First-principles data

zirconium silicide (ZrSi<sub>2</sub>) (space group Cmcm), Fe interstitial defect / r2SCAN / Bader charge of Fe: -1.09 e / magnetic moment of Fe: 0 μB / relaxation volume: 8.5 Å³ / shortest Fe-Si distance: 2.20 Å
SiO<sub>2</sub>(101) (α-cristobalite, single SiOH: 4.9 nm⁻²), Fe atom (in CHFeO2; bonded to 2 O, and to 2 O of the surface) of the adsorbed product of the step O-Fe(C5H5)* + HCOOH → O-Fe(O2CH)* + CpH (earlier: FeCp2 binds at O-H and loses Cp as CpH), coverage 0.61 per nm² / r2SCAN on r2SCAN+rVV10 geometries (remark: the product may have lower forms; less sure, as electrons probably drifted into a level that the hole pulls down) / Bader charge of Fe (with the core hole, counting its charge): 1.57 e / local spin moment of Fe (with the core hole): 2.87 μB / adsorbate's gain of Bader electrons with the core hole (which overstates the charge transfer): 0.53